Simulation summary

Compound & Symmetry & Method & K$_0$ [GPa] \\
\hline
LaY$_2$Ni$_6$ & P6/mmm, No. 191 & r2SCAN meta-GGA & 104 \\
TiCuGa$_2$ & P4/mmm, No. 123 & r2SCAN meta-GGA & 131 \\
LaNiAl$_3$ & Pnma, No. 62 & r2SCAN meta-GGA & 83 \\
Sc$_3$Si$_2$ & P4/mbm, No. 127 & r2SCAN meta-GGA & 95 \\
AsP & P21/m & r2SCAN+rVV10 & 28 \\
Sc2AuIn & P4/mmm & r2SCAN meta-GGA & 89 \\
ZnIn2Te4 & P-42m & r2SCAN+rVV10 & 35 \\
kingite (Al$_3$(PO$_4$)$_2$F$_3$·7H$_2$O) & - & r2SCAN+rVV10 & 58 \\
TiSnAs & P4/nmm, No. 129 & r2SCAN meta-GGA & 63 \\
Cu$_5$AgAu$_6$ & Immm, No. 71 & r2SCAN meta-GGA & 151 \\
CrMnAl$_{24}$ & C2/m, No. 12 & r2SCAN meta-GGA & 82 \\
ordered Mg$_{0.25}$Zn$_{0.75}$Zr & P4/mmm, No. 123 & r2SCAN meta-GGA & 101 \\
K$_2$Pt & Fm-3m, No. 225 & r2SCAN meta-GGA & 17 \\
Sr4P2Se & Fd-3m & r2SCAN+rVV10 & 35 \\
ordered Ba$_{1.5}$Ca$_{0.5}$Zn & P4mm, No. 99 & r2SCAN meta-GGA & 16 \\
CaW$_2$Al$_4$ & I4/mmm, No. 139 & r2SCAN meta-GGA & 138 \\